With r2SCAN+rVV10, we obtain for Ba5PbP2 [C2/c] a shear modulus G of 13 GPa and a Young modulus of 33 GPa.

Calculations on YScS3 [Pnma] with r²SCAN yield a shear modulus G of 38.8 GPa and a Young modulus of 100 GPa.